Mo3IrPtAl3 (space group P3, No. 143); DFT (r2SCAN); formation energy per atom: -0.27 eV atom⁻¹